DFT results

We ran PBEsol on tin-site gallium (Ga_Sn) (site 1 of 5) in tin carbide (space group P3m1, no. 156) (substituted fraction x = 1/15) and found that its lattice parameter a is 3.538 Å, its c lattice constant is 14.47 Å, its average distance from the impurity site to the 4 nearest atoms is 2.068 Å and its lattice volume change on a per-atom basis is -1.505 %.
We ran PBE on rocksalt manganese(II) oxide(110) (space group Fm3̄m, no. 225) (6.3 Å thin film) (remark: not the ground state) and found that its avg. NN distance r_NN is 2.081 Å, its extent of the slab's atomic coordinates along the surface normal is 4.538 Å and its smallest interatomic separation is 2.040 Å.
When ZrIn2N3 (space group Immm) is calculated with PW91 (remark: doubtful: it includes the strain energy of another functional's geometry), the mixing enthalpy with respect to Fm3̄m ZrN and Fm3̄m InN is 178.6 meV per atom.
We ran PET-MAD-S 1.6 (machine-learned potential) on ZrMoN₂ (space group P6̄m2, no. 187) (remark: without LO-TO splitting) and found that its top zone-centre optical mode is 601 cm^-1.